First-principles data

Within HISS, a (110)-oriented Ga2NP surface [Pmc21] (12.1 Å thick film) is found to have a calculated direct gap Eg,dir of 2.486 eV.

Within HSE06@PBE, the point defect Se_S (site 2 of 4) in PtSnS4 [P3m1] (site fraction 1/16) is found to have a calculated max. energy gap near EF of 1.246 eV and a calculated highest occupied to lowest unoccupied eigenvalue gap of 1.246 eV.

Within PBEsol, the point defect Nb_Zn in zinc metasilicate (ZnSiO3) [Ibam] (Nb doping level: 25%) (remark: doubtful: the moment doesn't fit the electron count, so bands are partly filled on this k-mesh) is found to have a net spin magnetic moment per cell of 2.781 μB and a maximum local spin moment of 1.300 μB.

Within r2SCAN+rVV10+SOC, a (100)-oriented GaPd2CaGe surface [P4/nmm] (6.2 Å thick film) is found to have a calculated band gap of 0.00 eV.

The point defect V_Te[0] (next to 2 Hf and 1 Zr) in a sheet of ZrHfS2Te2 (36 atoms/cell) was studied in HSE06, where its calculated max. energy gap near EF equals 0.837 eV.

Within HSE06, a (100)-oriented ordered HgSe0.5Te0.5 surface [P-4m2] (15.7 Å thick film) is found to have a calculated band gap of 0.62 eV.

The point defect P_C in CoLa2MgC [P4/mmm] (site fraction 1/6) was studied in HSE06, where its substitution energy E_sub equals -2.04 eV.

The (101) surface of MgGa2Te4 [I-42m] (5.4 Å film) was studied in HSE06, where its mean nearest-neighbour distance equals 2.552 Å, its height difference between the highest and lowest nuclei in the film equals 4.375 Å and its minimum atomic pair distance r_min equals 2.475 Å.

Co4Mn8Si3Ge [P-43m] was studied in PBEsol, where its D(E) averaged from about 0.4 eV below to about 0.4 eV above EF equals 0.731 states/eV per atom, its spin polarisation near the Fermi level equals 67.89 % and its maximum local spin moment equals 2.582 μB.

The point defect Cd_Al in L21 AlFeCo2 (site fraction 1/8) was studied in r2SCAN+rVV10 (remark: doubtful), where its net spin magnetic moment per cell equals 40.91 μB.

Within r2SCAN, the point defect Ag_i[0] in Ag15Pt [P-6m2] (32 atoms/cell) is found to have a maximum host-atom displacement Δr_max of 0.572 Å.

Within PBEsol, Na5HF4 [C2/m] is found to have a formation energy per atom of -2.20 eV per atom.

YCu3P2 [P-1] was studied in r2SCAN (remark: doubtful: this method may have relaxed the cell to another structure than the given one), where its D(E) averaged from about 0.4 eV below to about 0.4 eV above EF equals 0.155 states/eV per atom.

a (110)-oriented ZnAgTi4 surface [P4/mmm] (8.3 Å thick film) was studied in r2SCAN, where its surface energy σ equals 2.09 J m-2.

Within HSE06, a (110)-oriented Sn3Mn2O8 surface [C2/m] (10.5 Å thick film) is found to have a mean nearest-neighbour distance of 2.024 Å, a height difference between the highest and lowest nuclei in the film of 9.658 Å and a minimum atomic pair distance r_min of 1.897 Å.

MgAs4 [P21/c] was studied in PBEsol, where its reflectance R at λ = 589 nm equals 43.34 %, its RI at 589 nm equals 4.327, its k (589 nm) equals 1.473, its RI at 193 nm equals 1.258 and its k (193 nm) equals 2.417.

diyttrium carbide (Y2C) [P-3m1] was studied in MACE-MPA-0 (machine-learned potential), where its formation energy per atom equals -0.32 eV per atom.

Within PBEsol, a (10-11)-oriented Co4Rh surface [R-3m] (6.6 Å thick film) is found to have a calculated band gap of 0.00 eV.

Within SevenNet-l3i5 (machine-learned potential), a (110)-oriented IrMn2Si surface [F-43m] (4.1 Å thick film) is found to have a surface energy σ of 1.84 J m-2.

Within r2SCAN, the point defect Bi_Te (site 3 of 5) in Ge7S2Te5 [Cm] (site fraction 1/15) is found to have an a of 7.984 Å, a b of 4.045 Å, a unit cell dimension c of 23.30 Å, a mean distance between the dopant and its 6 nearest neighbours of 3.020 Å and a ΔV_atom/V_atom of 1.328 %.

Within PBEsol, the point defect Ag_Ir (14-fold site) in Ir5Sc2P2 [P4/mmm] (site fraction 1/20) is found to have a D(E) averaged from about 0.4 eV below to about 0.4 eV above EF of 0.329 states/eV per atom.

Within r2SCAN+rVV10, the point defect Sn_Mg in Pd5YMg2 [I4/mmm] (site fraction 1/8) (remark: doubtful: it includes the strain energy of another functional's geometry) is found to have a substitution energy E_sub of -0.12 eV.

Within DSH, the point defect Ca_Mg in MnSc2MgO6 [R-3] (site fraction 1/4) is found to have a calculated max. energy gap near EF of 4.441 eV, a calculated highest occupied to lowest unoccupied eigenvalue gap of 4.441 eV, a net spin magnetic moment per cell of 12 μB and a maximum local spin moment of 2.983 μB.

Zn6TiSc2 [P6/mmm] was studied in PET-OMat-S (machine-learned potential), where its cell volume per atom equals 16.8 Å³ per atom.